First-principles data

crystal & space group & system & method & result \\
\hline
NbPI & P-6m2, hexagonal & +1.5% equibiaxial strain in (0001) & r2SCAN+rVV10 & computed energy gap 0.0 eV \\
Co2TeS2O8 & C2/c & - & r2SCAN & magnetization M 0.0 Bohr magnetons per atom \\